{"compound": "ordered CuIn0.5Ga0.5S2", "space_group": "No. 121", "system": "P = 3 GPa", "method": "mBJ", "m_e* [mₑ]": 0.24}
{"compound": "BaAl2HfO6", "space_group": "No. 123", "method": "PBEsol", "m_e* [mₑ]": 0.53}
{"compound": "Ag2ScAlS2Te2", "space_group": "No. 5", "method": "r2SCAN", "m_e* [mₑ]": 0.44}
{"compound": "SnC", "space_group": "P63mc", "system": "+0.8% uniaxial strain along [11-20]", "method": "r2SCAN", "m_e* [mₑ]": 0.09}
{"compound": "ordered Ga0.6Al0.4P0.8As0.2", "space_group": "No. 160", "system": "in the In3Al2P4As lattice", "method": "r2SCAN", "m_e* [mₑ]": 0.08}
{"compound": "ordered Ta0.5Nb0.5I3Br", "space_group": "No. 5", "method": "LDA", "remark": "doubtful: the gap is so narrow that the bands may be inverted", "m_e* [mₑ]": 1.40}
{"compound": "Li2CN2", "space_group": "I4/mmm", "method": "AM05", "m_e* [mₑ]": 0.76}
{"compound": "CBrAs", "space_group": "No. 160", "method": "rVV10", "m_e* [mₑ]": 0.96}